* the transition state of the gas-phase protolysis Ni(CH2CHCH2)Cp + HI → NiCpI + CH3CHCH2, singlet path: ωB97X-D3(BJ) absolute value of the imaginary frequency 923 1/cm, length of the additional Ni-H bond between the two reactants 1.85 Å, MBO(Ni–H) for the additional bond between reactants 1 and 2 0.17, sum of Hirshfeld charges on the atoms of the first reactant 0.40 e
* the transition state of the gas-phase reaction H2O + Si(OCH3)(OSiH3)3 → CH3OH + Si(OH)(OSiH3)3, singlet path; second reactant: a molecular model of a methoxy group; surface modeled: silica: ωB97X-D3(BJ) absolute value of the imaginary frequency 908 1/cm, sum of Hirshfeld charges on the atoms of the first reactant 0.07 e
* transition state of the gas-phase reaction MoO2Cl2 + C6H5OH → MoO(OC6H5)(OH)Cl2, singlet path; second reactant: a molecular model of a phenolic hydroxyl; surface modeled: an oxidised carbon mask, or a resist: ωB97X-D3(BJ) absolute value of the imaginary frequency 1370 1/cm, sum of Hirshfeld charges on the atoms of the first reactant 0.00 e
* first-order saddle point along the gas-phase oxidative-addition pathway from IrCl₃ + NH₃ to IrH(NH₂)Cl₃, singlet path: ωB97X-D3(BJ) (remark: spin-contaminated) absolute value of the imaginary frequency 1312 1/cm, length of the additional Cl-N bond between the two reactants 4.19 Å, MBO(Cl–N) for the additional bond between reactants 1 and 2 0.12, sum of Hirshfeld charges on the atoms of the first reactant -0.25 e, magnitude of the net spin population on the first reactant's atoms 0.43